crystal	symmetry	system	expt.	functional	remark	result
polar orthorhombic (Pca21) Hf0.5Zr0.5O2 with Al on 12.5% of the cation sites and compensating vacancies on 3.12% of the O sites	-	clamped to the polar phase's (001) plane at 0% biaxial strain, in its own lowest orientation, one quasi-random Hf14Zr14Al4O62 cell	-	PBEsol	not checked against measurements; a more distorted form of the stress-free polar phase is lower; the best-oriented polar phase is strongly distorted	total energy relative to the ferroelectric orthorhombic (Pca2_1) film 0.0 meV per formula unit
amorphous Ga2O3	-	Ga atom (bonded to 4 O; 3.68 Å from the defect) at interstitial H (charge -1; as H on metal; nearest metals Ga at 1.6 Å, Ga at 1.8 Å, Ga at 2.8 Å, Ga at 2.8 Å and Ga at 3.0 Å)	-	HSE06 on r²SCAN geometries	such values missed their lab check; a learned potential made the glass; usually not the lowest form at this charge; includes a lasting rearrangement of the glass; the sign means little, as η is near 1	⁷¹Ga quadrupole coupling constant (C_Q) 23.6 MHz
solid Cr(C5H4Me)2	-	molecular crystal, space group P21/c, 4 formula units per primitive cell	-	PBE0-D4//rev-vdW-DF2	the same calculation in rev-vdW-DF2 missed its lab check on differences between like compounds	heat of sublimation at 298 K 77.5 kJ mol⁻¹
In-Ga-Zn oxide (amorphous, 2:1:3 metal atomic ratio)	-	O atom (bonded to 3 In and 1 Ga; 3.42 Å from the defect) at an O vacancy (charge +2; the missing O was bonded to 1 Ga and 3 Zn; nearest metals Zn at 2.3 Å, Zn at 2.4 Å, Zn at 2.6 Å, Ga at 3.0 Å and Zn at 3.4 Å)	-	r2SCAN	not checked against measurements; a learned potential made the glass; without the cell's charged background, about 0.2 eV higher per unit of positive charge; with the core hole its sign may differ	initial-state O 1s binding energy relative to the average for oxygen in the defect-free film 0.00 eV; initial-state contribution to the O 1s binding energy shift, referenced to the same atom with no defect present -0.15 eV
zinc-blende indium phosphide	-	complex of Mg substituting for In and a P-on-In antisite defect (Mg_In–P_In), charge 0, spin 1/2, about C1 symmetry	-	r²SCAN on HSE06 geometries	-	combined contribution of all indium atoms to the net spin magnetisation 0.13 electrons; combined contribution of all magnesium atoms to the net spin magnetisation 0.00 electrons; combined contribution of all phosphorus atoms to the net spin magnetisation 0.87 electrons
SiO2 (amorphous, OH coverage 4.1 nm⁻²)	-	reaction O-H* + O-Zr(NEt2)3* → (O)2Zr(NEt2)2* + HNEt2 (later ligand exchange; following O-H* + Zr(NEt2)4 → O-Zr(NEt2)3* + HNEt2; the grafted Zr is bonded to one O of the surface), 1.45 nm² cell	-	rev-vdW-DF2//r²SCAN+rVV10	not checked against measurements; one patch of a glass that a learned potential made	energy of reaction to the separated products at the best site found -0.20 eV
diamond cubic Si	Fd-3m	Ir on Si's site, net spin 0 μB at charge +1 and 1 μB at charge 0	-	r2SCAN	such values missed their lab check	energy released on relaxing charge state +1 from the equilibrium geometry of charge state 0 to its own 0.12 eV; S_HR in charge state +1, from the geometry of charge state 0 7.5; effective vibrational quantum ħΩ at charge +1 along the generalized coordinate Q between charge states +1 and 0 16 meV; energy released on relaxing charge state 0 from the equilibrium geometry of charge state +1 to its own 0.07 eV; S_HR in charge state 0, from the geometry of charge state +1 4.6; effective vibrational quantum ħΩ at charge 0 along the generalized coordinate Q between charge states +1 and 0 16 meV
reaction Ti(CH3)Cl3* + Al* → Ti(CH3)Cl2* + AlCl* on Al-terminated γ-TiAl(110) precovered with 17.5 Al per nm²	-	1.37 nm² cell	-	RPBE//rev-vdW-DF2	only an estimate, as no saddle converged; the top lies below the separated reactants or products	reaction barrier referenced to the separately adsorbed reactants -0.07 eV
the gas-phase protolysis WBr5 + HCOOH → W(HCOO)Br4 + HBr	-	-	-	PBE0-D3(BJ)//ωB97X-D3(BJ)	the same calculation in ωB97M-V missed its lab check on activation energies; strong spin-orbit coupling is left out	enthalpic barrier at 298 K from infinitely separated reactants along the doublet reaction path 13.4 kJ mol⁻¹
a shorted capacitor of polar (Pca21) Hf0.5Zr0.5O2 (001) on Ti-ended TiN(111) and under Ta-ended TaN(111)	-	8 cation planes thick, ordered alloy, rock-salt TiN and rock-salt TaN strained to fit the film, abrupt single-domain model, polarization counted from cubic fluorite	-	r²SCAN+rVV10	not checked against measurements	lower principal strain of the bottom electrode to fit the film (positive if tensile) 1.2 %; higher principal strain of the bottom electrode to fit the film (positive if tensile) 1.4 %; lower principal strain of the top electrode to fit the film (positive if tensile) -2.6 %; higher principal strain of the top electrode to fit the film (positive if tensile) -2.4 %
intermediate of the gas-phase ligand exchange Ti(CH3CH(CH3)O)4 + BH3 → TiH(CH3CH(CH3)O)3 + BH2OCH(CH3)2	-	singlet, with both the old and the new bonds	-	ωB97X-D3(BJ)	-	B–O separation for the bond created by the reaction 1.55 Å; B-O MBO (bond formed on reaction) 0.60
wurtzite aluminum nitride	-	complex of B substituting for Al and C substituting for N (B_Al–C_N), charge +2, spin 1/2, about Cs symmetry, nucleus: Al with 4 N at 1.86 to 2.02 Å, 3.13 Å from the atom with the most spin, mean of 2 alike	-	HSE06	-	²⁷Al C_Q 7.62 MHz; nuclear quadrupole coupling asymmetry η 0.59; spin-up minus spin-down electron count in the atom's Voronoi cell 0.016 electrons; l = 0 projected spin population in the atom's PAW sphere 0.004 electrons; net p-electron spin within the atom's projector augmented-wave sphere 0.007 electrons; d-orbital spin population in the atom's PAW sphere 0.002 electrons
Pca2₁ Hf0.5Zr0.5O2 with Sr on 6.25% and W on 6.25% of the cation sites	-	stress-free, one quasi-random Hf14Zr14Sr2W2O64 cell, uniform polarization reversal with the polar and spacer layers swapping roles	-	HSE06 on r²SCAN+rVV10 geometries	-	calculated VBM–CBM gap (at the transition state) 4.02 eV
Al-terminated NiAl(100) with one Al atom in the surface plane replaced by B	-	-	-	RPBE on rescaled rev-vdW-DF2 geometries	the same calculation in rev-vdW-DF2 missed its lab check on pure metals; the clean slab may be magnetic	B-on-Al defect formation energy E_f (chemical potentials: gas-phase BH3 − 3/2 H2 for B, elemental solid for Al) 0.17 eV
bare α-Al2O3(1-102)	-	ordered monolayer of the sulfonic acid C10H5F17O3S (R-SO3H → RSO3* + H*, R = 1H,1H,2H,2H-perfluorodecyl, H* on a surface anion), 3.08 molecules per nm², 3 per cell	-	BEEF-vdW on rev-vdW-DF2 geometries	not checked against measurements	average reaction energy per adsorbate (uncoated surface and gas as reference, negative = favourable) -3.79 eV
solid Dy(C10H10F7O2)3(bipy) (C10H10F7O2 has SMILES CC(C)(C)C(=O)C=C([O-])C(F)(F)C(F)(F)C(F)(F)F)	-	molecular crystal, space group P21/c, 4 formula units per primitive cell	-	rev-vdW-DF2	-	crystal density 1.738 g/cm3; unique-axis lattice constant 20.413 Å
SiH2CH3* → CH3* + SiH2* on the Mo/Si-terminated tetragonal MoSi2(110) surface	-	-	-	rev-vdW-DF2	this method missed its lab check	reaction barrier measured from the adsorbed reactant 1.10 eV
In-Ga-Zn oxide (amorphous, 3:2:1 metal atomic ratio)	-	In atom (bonded to 6 O; 3.12 Å from the defect) at interstitial H (charge +1; as a hydroxyl; nearest metals In at 2.4 Å, In at 2.6 Å, Ga at 3.0 Å, In at 3.1 Å and In at 3.3 Å)	-	r2SCAN	such values missed their lab check, which had only other elements; a learned potential made the glass	¹¹⁵In C_Q 153 MHz; asymmetry parameter of the nuclear quadrupole interaction 0.37
RuAl	Pm-3m	In migration by the vacancy mechanism, on Al's site, paired with a vacancy of Al	-	optB86b-vdW on r²SCAN geometries	the same calculation in r2SCAN missed its lab check; a structure wasn't relaxed in its final electronic state; an upper bound; the vacancy wasn't relaxed in its final electronic state	diffusion activation energy at constant vacancy concentration 2.82 eV
monoclinic β-Ga2O3 (C2/m) with 4.17% of the Ga atoms replaced by Ta (1.6×10²¹ cm⁻³)	-	periodic array of neutral dopants, site beside 6 O, at the undoped r2SCAN lattice, site symmetry m, no spin-orbit coupling	-	TASK on r²SCAN geometries	not checked against measurements; dopant states pin the Fermi level, so the carrier count is an estimate	E_F − E_C (rigid-band approximation, undoped host at the same electron concentration) 1.088 eV; electronic density of states at E_F from the undoped band structure, rigidly filled with the same number of conduction electrons 2e+21 per eV per cm³
Au_i in amorphous Si3N4	-	charge +1, Fermi level at mid-gap, mean over cells' lowest sites	-	PBEsol on r²SCAN geometries	not checked against measurements; a learned potential made the glass; the guest binds to a flaw of the glass in some cells; the glass settled further in some cells	solution energy with bulk gold as the reference state 2.06 eV; dissolution energy with respect to a free Au atom -1.67 eV
zinc-blende GaP	F-43m	Si on P's site, in its lowest form at each charge	GaP (F-43m): defect level above the valence band 0.203 eV (for Si, acceptor, P site, optical or Hall)	DD-r²SCAN	not checked against measurements	acceptor level (0/-) above E_v 0.21 eV; pressure coefficient of ε(0/-1) − E_V -2 meV/GPa; pressure coefficient of the (0/-1) transition level relative to the conduction band, as depth below the CBM -16 meV/GPa
Ga-Zn-O in the amorphous phase (Ga:Zn at. ratio 1:5)	-	Zn atom (bonded to 4 O; 3.95 Å from the defect) at an O vacancy (charge 0; the missing O was bonded to 1 Ga and 3 Zn; nearest metals Zn at 1.4 Å, Zn at 1.8 Å, Zn at 1.9 Å, Ga at 3.0 Å and Zn at 3.4 Å)	-	r2SCAN	not checked against measurements; a learned potential made the glass; includes a lasting rearrangement of the glass; with the core hole its sign may differ	initial-state Zn 1s binding energy relative to the average for zinc in the defect-free film 0.00 eV; initial-state contribution to the Zn 1s binding energy shift, referenced to the same atom with no defect present -0.15 eV
aminated monoclinic HfO2(001) (bridging NH2: 3.8 nm⁻², bridging OH: 3.8 nm⁻²)	-	surface O atom (bonded to 2 Hf, and to Hf of the adsorbate; 0.2 Å below the adsorbate-free surface's top heavy atom) beside reacted Hf(NMe2)4 (turned into C8H25HfN4 (with H from the slab, on N and O)), coverage 0.95 per nm²	-	r²SCAN+rVV10	the surface is metastable, as it has a lower form; other products may be lower	shortest O–Hf bond 2.03 Å; d_max(O–Hf) 2.08 Å; bond length between surface O and adsorbate Hf 2.27 Å
gaseous Fe(C5H4Me)2	-	from the crystal with space group P21/c, 4 formula units per primitive cell	-	rev-vdW-DF2	-	lowest ω_harm 32 cm-1
single Ni adatom on Ni(111) at −3% biaxial strain	-	-	-	transition-state theory on r²SCAN+rVV10 with RPBE's prefactor	not checked against measurements	single-path hopping rate in the most favourable direction at 25 °C 5e+10 s⁻¹; single-path hopping rate in the most favourable direction at 100 °C 1.1e+11 s⁻¹
amorphous Ga-Zn oxide (Ga:Zn = 1:2)	-	O atom (of a hydroxyl; neighbours Zn at 1.96 Å (which has 4 O), Zn at 2.02 Å (4 O), Zn at 2.27 Å (4 O); H at 0.990 Å; 0.99 Å from the defect) at interstitial H (charge +1; as a hydroxyl; nearest metals Zn at 2.3 Å, Zn at 2.5 Å, Ga at 2.6 Å, Zn at 2.8 Å and Ga at 2.9 Å)	-	HSE06 ΔSCF on r²SCAN geometries	a learned potential made the glass; includes a lasting rearrangement of the glass; without the cell's charged background, about 0.2 eV higher per unit of positive charge	ΔBE(O 1s) relative to the O mean in the defect-free film 0.94 eV
In-Zn-O in the amorphous phase (In:Zn at. ratio 1:5)	-	O atom (bonded to 1 In and 3 Zn at 1.97 to 2.13 Å) (the higher in coupling of 2 such), defect-free, quenched sample 6	-	r²SCAN with semicore states	such values missed their lab check; a learned potential made the glass	¹⁷O NMR quadrupolar coupling parameter C_Q 2.26 MHz
cubic yttrium oxide	-	complex of Al substituting for Y and a H interstitial defect (Al_Y–H_i), charge +2, spin 1/2, on the Y site with 6 O at a mean 2.28 Å, about C1 symmetry, nucleus: O with 1 Al at 1.82 Å and 3 Y at 2.37 to 2.60 Å, 2.83 Å from the atom with the most spin	-	r²SCAN on HSE06 geometries	in a test radical the isotropic part was over 25% off the all-electron value	isotropic part of the ¹⁷O hyperfine tensor -10.7 MHz; anisotropic ¹⁷O hyperfine coupling constant b (A∥ = a + 2b) -11.5 MHz
PdSi	Pnma	free-standing 0.43 nm diameter [001] nanowire, 6 atoms per repeat, as Pd3Si3	-	r2SCAN	partly reconstructed from the ideal cut	electronic DOS per atom at the Fermi energy (smearing applied, Fermi energy in the bandgap) 0.000 states/(eV atom)
tetragonal TaTiN2	#141	V_N-mediated Ga_N diffusion, an ordered alloy	-	optB86b-vdW on r²SCAN geometries	not checked against measurements	solute–vacancy binding energy (positive = attractive) 0.65 eV
TiN(111)–orthorhombic Hf0.5Zr0.5O2–TiN(111) sandwich structure with its oxygen content raised by 5.6 atoms/nm²	-	Zr atom (bonded to 5 O at 2.01 to 2.19 Å; 2.1 Å from the defect's centre; 3.0 Å into the orthorhombic Hf0.5Zr0.5O2 from the electrode's outer plane that the polarization points away from) at an O vacancy (4.0 Å into the orthorhombic Hf0.5Zr0.5O2 from the electrode's outer plane that the polarization points away from) in a stack	-	LAK ΔSCF on r²SCAN geometries	atoms' shifts narrowly missed their lab check; one small model of the interface; the oxide has a head-to-head domain wall; without the defect, a final state screened by an electron from the metal, up to 1 eV under the poorly screened one; a final state screened by an electron from the metal, up to 1 eV under the poorly screened one	ΔE_B(Zr 3d) relative to the same atom in the defect-free system -0.57 eV